First-principles data

We ran r2SCAN+rVV10 on a single C adatom on the Rh(100) surface (remark: the program warned about an electronic state) and found that its nearest-neighbour distance to Rh at the preferred adsorption site is 1.98 Å, its height h at the preferred adsorption site, above the top atom of the clean surface is 0.29 Å, its atoms-in-molecules (AIM) charge at the lowest-energy site is -0.58 e and its abs(ms) of the adatom from Hirshfeld partitioning, lowest-energy adsorption site is 0.00 Bohr magnetons.